Simulation summary

An ordered monolayer of the amine C12H27N (R-NH2 → RNH2*, R = dodecyl) on bare Ni(111) (4.81 molecules per nm², 1 per cell) was studied in rev-vdW-DF2 (remark: not checked against measurements; uncertain by about 0.2 μB), where its adsorption-induced change in the spin magnetic moment of the ferromagnetic slab equals -0.2 μB per molecule.